{"formula": "Mg14NiSn", "sg": "P-6m2", "case": "neutral magnesium vacancy (next to 10 Mg and 2 Ni), 32-atom cell, from the pure elements", "xc": "rMS-RPBEl", "remark": "doubtful: it includes the strain energy of another functional's geometry", "energy of formation [eV]": 0.5}
{"formula": "Cs2Se", "sg": "Fdd2", "case": "(010) surface, 19.2 Å film", "xc": "DFT-r2SCAN", "CBM depth below vacuum [eV]": 0.6}
{"formula": "Ge7Si5C4", "sg": "P1", "case": "P substituting for C (site 1 of 4), 1 in 8", "xc": "DFT-PBEsol", "ΔE_sub [eV]": -1.1}
{"formula": "zinc-blende InSb", "sg": "F-43m", "case": "Y substituting for In, 1 in 16", "xc": "MS1", "computed energy gap between occupied and unoccupied states [eV]": 0.000}